{"compound": "SmAlGe", "space_group": "I41md, #109", "method": "DFT-r2SCAN", "Re εr at 633 nm wavelength": 2.0, "imaginary part of the dielectric function at 633 nm": 21}
{"compound": "SrIrSn2", "space_group": "Cmcm, #63", "method": "DFT-r2SCAN", "Re εr at 633 nm wavelength": 2.3, "imaginary part of the dielectric function at 633 nm": 14}
{"compound": "ScMgAl", "space_group": "P63/mmc, #194", "method": "DFT-r2SCAN", "Re εr at 633 nm wavelength": -1.9, "imaginary part of the dielectric function at 633 nm": 14}
{"compound": "ordered Ba0.5Ca0.5Au2In", "space_group": "R-3m, #166", "method": "DFT-r2SCAN", "Re εr at 633 nm wavelength": -11, "imaginary part of the dielectric function at 633 nm": 9.0}
{"compound": "CaAg4Zn2", "space_group": "I4/mmm, #139", "method": "DFT-r2SCAN", "Re εr at 633 nm wavelength": -17, "imaginary part of the dielectric function at 633 nm": 11}
{"compound": "CaAu2Zn5", "space_group": "Immm", "method": "DFT-r2SCAN", "Re εr at 633 nm wavelength": -17, "imaginary part of the dielectric function at 633 nm": 18}
{"compound": "TaPd12Sn3", "space_group": "P4/mmm, #123", "method": "DFT-r2SCAN", "Re εr at 633 nm wavelength": -4.7, "imaginary part of the dielectric function at 633 nm": 37}
{"compound": "Mg2ZrIr", "space_group": "F-43m", "method": "DFT-r2SCAN", "Re εr at 633 nm wavelength": 21, "imaginary part of the dielectric function at 633 nm": 19}
{"compound": "Ni2RhPt", "space_group": "I4/mmm, #139", "method": "DFT-r2SCAN", "Re εr at 633 nm wavelength": -19, "imaginary part of the dielectric function at 633 nm": 27}
{"compound": "Hf2NbMn", "space_group": "P4/mmm, #123", "method": "DFT-r2SCAN", "Re εr at 633 nm wavelength": -6.4, "imaginary part of the dielectric function at 633 nm": 15}
{"compound": "Ti2Ni9Al", "space_group": "P4/mmm, #123", "method": "DFT-r2SCAN", "Re εr at 633 nm wavelength": -7.5, "imaginary part of the dielectric function at 633 nm": 40}
{"compound": "Mg3GaSn2", "space_group": "Cmmm", "method": "DFT-r2SCAN", "Re εr at 633 nm wavelength": -20, "imaginary part of the dielectric function at 633 nm": 32}
{"compound": "Y2PtCu3Ga4", "space_group": "P-4m2", "method": "DFT-r2SCAN", "Re εr at 633 nm wavelength": -11, "imaginary part of the dielectric function at 633 nm": 12}
{"compound": "CaZn3", "space_group": "Pnma, #62", "method": "DFT-r2SCAN", "Re εr at 633 nm wavelength": -9.0, "imaginary part of the dielectric function at 633 nm": 18}
{"compound": "Ca2PtAl4Ge2", "space_group": "I4/mmm, #139", "method": "DFT-r2SCAN", "Re εr at 633 nm wavelength": 19, "imaginary part of the dielectric function at 633 nm": 14}
{"compound": "Y2Mg15Zn2", "space_group": "R-3m, #166", "method": "DFT-r2SCAN", "Re εr at 633 nm wavelength": -21, "imaginary part of the dielectric function at 633 nm": 27}